At the LAK ΔSCF on r2SCAN geometries level, an added Si atom (bonded to 4 O at 1.63 to 1.67 Å; 2.9 Å into the monoclinic HfO2(001) from the electrode's outer plane) at Si on Hf's site (2.9 Å into the monoclinic HfO2(001) from the electrode's outer plane) in a stack of Ti3AlC(001)/m-HfO2(001)/Ti3AlC(001) stack (remark: atoms' shifts narrowly missed their lab check; one small model of the interface; the stack's own moments are left out; the oxide's binding energies are probably too high) shows a core-level Si 2p binding energy (from the Fermi level, calibrated to one measured line) of 103.81 eV. At the HSE06 on r2SCAN geometries level, an In atom (bonded to 6 O; 3.87 Å from the defect) at an O vacancy with one H 4.1 Å away (charge -1; as H on metal; the missing O was bonded to 2 In and 2 Zn; the metals nearest to the vacant site are Zn at 1.6 Å, In at 1.8 Å, In at 2.5 Å, In at 3.1 Å and Zn at 3.3 Å) in amorphous indium-zinc oxide (1:1 In:Zn) (remark: such values missed their lab check, which had only other elements; a learned potential made the glass; metals trap two of the electrons, and in HSE06 such forms are almost never as stable as charge +1) shows a quadrupole coupling C_Q of ¹¹⁵In of 206 MHz. According to HSE06+D3(BJ)//r2SCAN+rVV10, a lone aluminum adatom on monolayer MoTe2 (remark: the same calculation in r2SCAN+rVV10 missed its lab check on metal adatoms; D3's coefficients switch near this geometry) has an adsorption energy from the free atom (negative if bound) of -1.829 eV. According to LDA on r2SCAN+rVV10 geometries, a free-standing HfO2 slab (parent phase: polar orthorhombic Pca21, orientation: (111), cation layers: 6) (polar axis c, with 1 × (OH⁻ added on the positive face and H⁺ added on the negative face), doped with 1 Si for Hf per 45 Å² cell, dopants in the outermost cation layer at the polarization's negative face) (remark: not checked against measurements; includes a lasting rearrangement of the host) has a solution energy (taking up α-cristobalite and giving off monoclinic HfO2) of 0.558 eV per Si.